{"compound": "Σ9(552)/(-1-12)[1-10] asymmetric tilt GB in fcc Cu", "method": "DFT-r2SCAN", "remark": "may depend on the cell's size", "smallest distance between two Cu atoms [angstrom]": 2.35}
{"compound": "ε-Cu15Si4", "method": "rev-vdW-DF2", "d_min(Cu-Cu) [angstrom]": 2.483, "minimum Cu-Si distance [angstrom]": 2.431}